Calculated properties

According to r2SCAN+rVV10, Cr2Rb5S6 in #15 has a valence band edge splitting ΔEv between spin channels of 1.44 eV and an absolute difference between majority- and minority-spin CBM energies of 0.83 eV.
At the r2SCAN with spin–orbit coupling level, C30H32N6O2 in P-1 shows a spin splitting ΔEVB of 0.00 meV, a valence-band spin-splitting coefficient α of 0.00 eV Å, a spin-splitting energy ΔE (CB) of 0.00 meV and a linear spin-splitting coefficient of the conduction band of 0.00 eV Å.
At the DFT (r2SCAN) level, SrAl12O19 in P63mc shows a rate of change of the band gap with pressure of 34.3 meV/GPa, a calculated slope of Eg versus the natural logarithm of volume of -6.90 eV, a calculated logarithmic volume derivative of the minimum direct bandgap of -6.90 eV and a bulk modulus B of 201 GPa.
At the DFT (r2SCAN) level, Ir3Pt in #166 shows a (ρλ)_max (worst transport axis) of 6.54 ×10⁻¹⁶ Ω m².
According to DFT (r2SCAN), CmCl3 in #176 has a B/G of 1.96, a speed of longitudinal sound waves of 3.38 km/s, a sound velocity vT (shear mode) of 1.86 km/s, a Debye velocity of 2.08 km/s, a Debye temperature (ΘD) of 211 K and a κph,min of 0.46 W m⁻¹ K⁻¹.
At the r2SCAN+rVV10 level, GeMg2Te4 in #62 shows a barycentre of the filled part of the Te 5p band referenced to the valence band edge Ev of -2.07 eV.
At the DFT (r2SCAN) level, GaNdNi in #62 shows a R at λ = 450 nm of 49 %, a R at λ = 550 nm of 53 %, a R at λ = 633 nm of 52 % and a R at λ = 650 nm of 51 %.
At the DFT (r2SCAN) level, As3GeSe4Y8 in #166 shows an atomic volume of 24.5 Å³ per atom.